DFT results

r²SCAN+rVV10 run on GeIBr [C2/m] finished: lowest Γ-point phonon frequency excluding acoustic modes (imaginary reported as negative) = 40.12 cm⁻¹
r2SCAN meta-GGA run on AuIrHf4 [P4/mmm], +2% uniaxial strain along [001] finished: lowest Γ-point phonon frequency excluding acoustic modes (imaginary reported as negative) = 63.06 cm⁻¹